{"formula": "non-defect Ge–Ge bond near the interface of Ge(001) covered by GeO2", "case": "1.1 Å into the Ge from interface 1, at a site bonded to 3 Ge + 1 O", "xc": "r2SCAN", "remark": "one site in one model; shallow levels aren't counted", "charge state stable for all Fermi levels in the Ge band gap [e]": 0.00}
{"formula": "an O vacancy near the interface of Al2O3 on Ge(001)", "case": "3.4 Å into the amorphous Al2O3 from interface 2, the lower (001) face of Ge against Al2O3, at a site bonded to 3 Al", "xc": "r2SCAN", "remark": "one site in one model; shallow levels aren't counted; a nearby site is lower; a lower state of another sort isn't counted; includes a wider rearrangement of the stack; a lower structure may be missing", "charge state stable for all Fermi levels in the Ge band gap [e]": 2}
{"formula": "Ge_db + F (site back-bonded to three Ge) near the interface of a HfO2 film on a Ge(001) substrate", "case": "distance from interface 1 0.4 Å, within Ge, upper (001) face adjoining HfO2", "xc": "r2SCAN", "remark": "one site in one model; shallow levels aren't counted; a lower structure may be missing", "charge state stable for all Fermi levels in the Ge band gap [e]": 0.00}
{"formula": "Si dangling bond (backed by two O and one Ge) with added H near the interface of SiO2 on Ge(001)", "case": "z = 1.1 Å into amorphous SiO2, with z = 0 at interface 2", "xc": "r2SCAN", "remark": "one site in one model; shallow levels aren't counted; a lower structure may be missing", "charge state stable for all Fermi levels in the Ge band gap [e]": 0.00}